Calculated properties

Q: What does SevenNet-0 (machine-learned potential) give for monoclinic Ni2Pt2SiGe3 (Pm) ((010) in-plane biaxial strain of +1.5%)?
A: The cell volume per atom is 14.9 A^3/atom.

Task: estimate the DFT (PBE) result for rhombohedral lithium gold chloride (LiAuCl2) (R-3m).
Answer: cell volume per atom 20.0 A^3/atom

Task: estimate the PET-OMat-S+D3(BJ) (machine-learned potential) result for Ca2TiSnO6 (I4/m).
Answer: cell volume per atom 12.0 A^3/atom

Q: What does PET-MAD-S 1.6 (machine-learned potential) give for cubic In3BP4 (P-43m) (pressure: 1.5 GPa)?
A: The cell volume per atom is 21.0 A^3/atom.

Task: estimate the DFT (PBE) result for monoclinic hafnium tungsten titanium silicide (HfWTi2Si4) (Pm).
Answer: cell volume per atom 15.3 A^3/atom

Task: estimate the r2SCAN+D3(BJ) result for CdIn2GeO6 (P-6m2).
Answer: cell volume per atom 12.9 A^3/atom

Q: What does rev-vdW-DF2 give for trigonal hafnium zirconium selenide (Hf2ZrSe6) (P-3m1) ((0001) in-plane biaxial strain of +1.6%)?
A: The cell volume per atom is 26.0 A^3/atom.

Q: What does PET-MAD-S 1.6 (machine-learned potential) give for orthorhombic tungsten molybdenum oxide (W2MoO9) (Cmmm) ((001) in-plane biaxial strain of -1.5%)?
A: The cell volume per atom is 14.5 A^3/atom.